DFT results

* WCo3Si4 (space group R3): r2SCAN (remark: without LO-TO splitting) highest zone-center phonon 452 cm-1
* Ni3AgN (space group Pm-3m): PBEsol (remark: without LO-TO splitting) highest zone-center phonon 503 cm-1
* Ti2AlN MAX phase, +2% uniaxial strain along [1-100], other dimensions held: PBEsol (remark: without LO-TO splitting) highest zone-center phonon 612 cm-1
* KLi2F3 (space group Immm): AM05 (remark: without LO-TO splitting) highest zone-center phonon 477 cm-1
* pseudowollastonite-type strontium metasilicate, +1.6% biaxial strain in the (100) plane: HSE06 (remark: without LO-TO splitting) highest zone-center phonon 1143 cm-1
* K2FeGeTe4 (space group I-42m): r2SCAN (remark: without LO-TO splitting) highest zone-center phonon 254 cm-1
* Na2HfBr2I4 (space group C2/m): HSE06 (remark: without LO-TO splitting) highest zone-center phonon 192 cm-1
* CaMg3 (space group Fm-3m): PBEsol (remark: without LO-TO splitting) highest zone-center phonon 231 cm-1